PBE predicts that a junction with 3 atomic layers of GaP sandwiched between Al and Si(110) has an electron barrier of 0.896 eV, a log10 of the density of mid-gap states of 13.24 per eV and cm² and a work of separation of 1.77 J/m².
LDA gives the Sc3Si5/Si interface with 1/3 ML In in plane 2 and a doping concentration of 3 × 10²⁰ cm⁻³ an electron barrier of 0.275 eV, a work of separation of 2.75 J/m², a Fermi level's depth in the slab's own bands of 0.00 eV and a log10 of the p-type contact resistivity of -8.96 Ω cm².
PBE gives the Ca/InP(110) interface with an interlayer of 3 atomic layers of ZnSe an electron barrier of 0.210 eV, a log10 of the density of mid-gap states of 12.51 per eV and cm² and a work of separation of 0.695 J/m².
r2SCAN gives Al on 3-plane Si on GaAs(110) an electron barrier of 1.28 eV.